{"compound": "MeSH adsorbed on bare β-Mo2N(001)", "system": "adsorbed as the whole molecule, 0.69 per square nanometre", "method": "vdW-DF2", "remark": "the surface is metastable, as it has a lower form; at best metastable, as a reacted form is lower in r2SCAN+rVV10", "shortest S_ads–Mo_surf bond distance [Å]": 2.61}
{"compound": "MeSH adsorbed on Mo(110), with half a layer of O in threefold hollows (2×1)", "system": "adsorbed as the whole molecule, 0.89 per square nanometre", "method": "vdW-DF2", "remark": "at best metastable, as a reacted form is lower in r2SCAN+rVV10", "shortest S_ads–Mo_surf bond distance [Å]": 2.75}